DFT results

| crystal | space group | functional | volume [Å^3/atom] |
|---|---|---|---|
| orthorhombic AlPdY | - | DFT (r2SCAN) | 19.8 |
| Li3SbS4 | Pban | r2SCAN+rVV10 | 21.7 |